Formula  Symmetry  Theory  Result
intermetallic NaZn5  P6/mmm  DFT (r2SCAN)  nearest neighbours (Zn–Zn) 2.59 Å; nearest neighbours (Na–Zn) 3.02 Å
intermetallic Ca2Pd4AgGa3  P-4m2  DFT (r2SCAN)  nearest neighbours (Pd–Ga) 2.45 Å; nearest neighbours (Pd–Ag) 2.68 Å; nearest neighbours (Ca–Pd) 3.08 Å
Rb2TaSeCl5  I4mm  r2SCAN+rVV10  nearest neighbours (Ta–Se) 2.33 Å; nearest neighbours (Ta–Cl) 2.40 Å; nearest neighbours (Rb–Se) 3.51 Å
AuInS  P21/c  DFT (r2SCAN)  nearest neighbours (Au–S) 2.48 Å; nearest neighbours (In–S) 2.56 Å
intermetallic CrIr2Zn2  I4/mmm  DFT (r2SCAN)  nearest neighbours (Zn–Zn) 2.58 Å; nearest neighbours (Cr–Ir) 2.60 Å
Fe2CoSnC (iron cobalt tin carbide)  Cmmm  DFT (r2SCAN)  nearest neighbours (Co–C) 1.94 Å; nearest neighbours (Fe–C) 1.95 Å; nearest neighbours (Co–Sn) 2.66 Å
Ta2NbB6 (tantalum niobium boride)  P6/mmm  DFT (r2SCAN)  nearest neighbours (B–B) 1.78 Å; nearest neighbours (Ta–B) 2.43 Å; nearest neighbours (Nb–B) 2.44 Å
PrPd2Si (praseodymium palladium silicide)  Pnma  DFT (r2SCAN)  nearest neighbours (Pd–Si) 2.52 Å; nearest neighbours (Pr–Pd) 3.00 Å
Au2O2(SO4)  Pc  DFT (r2SCAN)  nearest neighbours (S–O) 1.48 Å; nearest neighbours (Au–O) 1.93 Å
EuB8O11(OH)4  P2_1  DFT (r2SCAN)  nearest neighbours (H–O) 0.98 Å; nearest neighbours (B–O) 1.36 Å; nearest neighbours (Eu–O) 2.56 Å
C10H17Cl3CuN4O  P-1  r2SCAN+rVV10  nearest neighbours (H–O) 0.97 Å; nearest neighbours (N–H) 1.02 Å; nearest neighbours (H–C) 1.09 Å; nearest neighbours (N–C) 1.33 Å; nearest neighbours (C–C) 1.39 Å; nearest neighbours (N–Cu) 1.96 Å
Rb4MgH6 (rubidium magnesium hydride)  P4/mnc  DFT (r2SCAN)  nearest neighbours (Mg–H) 1.96 Å; nearest neighbours (Rb–H) 2.88 Å